DFT results

- Ni2Pd (space group P2/m), (001) surface, slab: large: RPBE ΔE_H (RPBE) -0.23 eV, ΔE_O (RPBE) 0.87 eV, RPBE adsorption energy difference E_ads(H) − E_ads(O) -1.10 eV
- Al2GaFe5 (space group I4/mmm, No. 139), (101) slab: RPBE ΔE_H (RPBE) -0.57 eV, CO adsorption energy (RPBE) -1.66 eV, ΔE_H* − ΔE_CO* from RPBE 1.09 eV
- PdSe (space group P4_2/mmc, No. 131), (101) slab, slab: large: RPBE ΔE_H (RPBE) 0.01 eV, CO adsorption energy (RPBE) -0.97 eV, ΔE_H* − ΔE_CO* from RPBE 0.98 eV
- PbZn4SnO4 (space group P1), (001) surface: RPBE (remark: relaxed again to a volume 10% larger than its try's) ΔE_H (RPBE) 0.30 eV, OH adsorption energy (RPBE) 0.44 eV, ΔE_H* − ΔE_OH* from RPBE -0.14 eV
- AlZn2Pt8Ir (space group P4/mmm, No. 123), (113) slab: RPBE ΔE_H (RPBE) -0.42 eV, OH adsorption energy (RPBE) 0.08 eV, ΔE_H* − ΔE_OH* from RPBE -0.50 eV
- Ga4ZnCu11 (space group Pmm2, No. 25), (001) slab: RPBE (remark: relaxed again to a volume 8% larger than its try's) ΔE_H (RPBE) -0.05 eV, CH3 adsorption energy (RPBE) 0.90 eV, ΔE_H* − ΔE_CH3* from RPBE -0.95 eV
- Al18Zn2Hf3Mg (space group Pmm2, No. 25), (001) slab, slab: large: RPBE ΔE_H (RPBE) 0.20 eV, ΔE_N (RPBE) -0.92 eV, RPBE adsorption energy difference E_ads(H) − E_ads(N) 1.12 eV
- Ti4C3N (space group Pm-3m, No. 221), (100) slab, slab: large: RPBE ΔE_H (RPBE) -0.15 eV
- Al2Cu3Te5 (space group Cmc2_1, No. 36), (010) slab: RPBE ΔE_H (RPBE) 0.56 eV, CO adsorption energy (RPBE) -0.51 eV, ΔE_H* − ΔE_CO* from RPBE 1.08 eV
- Th3SrCN3 (space group I4/mmm, No. 139), (001) slab: RPBE ΔE_H (RPBE) -0.69 eV
- Ti4ON3 (space group Pm-3m, No. 221), (100) slab: RPBE ΔE_H (RPBE) 0.08 eV
- RhZnSb (space group Fm-3m), (110) surface: RPBE ΔE_H (RPBE) -0.22 eV
- Ba4BiSe3 (space group Pm-3m), (100) surface: RPBE ΔE_H (RPBE) -0.30 eV, OH adsorption energy (RPBE) -0.26 eV, ΔE_H* − ΔE_OH* from RPBE -0.04 eV
- AlTaSi (space group Fdd2, No. 43): RPBE ΔE_H (RPBE) -0.52 eV
- Th5Mn2Ni2N9 (space group Immm, No. 71), (001) slab: RPBE ΔE_H (RPBE) 0.23 eV